{"formula": "CuNbS2", "sg": "P-3m1", "xc": "r2SCAN", "enthalpy of formation [eV/atom]": -0.74}
{"formula": "Li3Gd2NiSn2", "sg": "Pn-3m", "xc": "r2SCAN", "enthalpy of formation [eV/atom]": -0.49}